At the GGA-PBE level, a 2D sheet of PtTe<sub>2</sub> (uniaxial Δa/a<sub>0</sub> = +1.5%, with a the shortest lattice vector) shows an ionization energy of 4.78 eV.
At the PET-OMat-S (machine-learned potential) level, W2IrCu (Pmm2) shows a bulk modulus of 269 GPa.